First-principles data

Formula; Case; Theory; Remark; Adsorption energy (negative values indicate binding) [eV]
AlH3(N(CH3)3) adsorbed on Al-terminated RuAl(100) precovered with 2.5 acac per nm²; 1.61 nm² cell, acac: acetylacetonate; RPBE//rev-vdW-DF2; the same calculation in rev-vdW-DF2 missed its lab check on clean surfaces; 0.33